First-principles data

| compound | symmetry | system | functional | remark | substitution energy [eV] |
|---|---|---|---|---|---|
| YB₆ | Pm3̄m, No. 221 | aluminum at the boron position, 1 out of 24 | PET-OMat-S (machine-learned potential) | - | 2.9 |
| LaIr₂SnSb | Cmme, No. 67 | germanium at the tin position, 1 out of 6 | optB88-vdW | doubtful: it includes the strain energy of another functional's geometry | -0.4 |
| Ag7Cu2In3 | Pm | Sn substituting for In (12-fold site), 1 in 9 | vdW-DF2 | doubtful: it includes the strain energy of another functional's geometry | -0.1 |
| Mg₂Si₂PAs₃ | C2, No. 5 | sulfur at the phosphorus position, 1 out of 4 | HSE | doubtful: it includes the strain energy of another functional's geometry | 0.6 |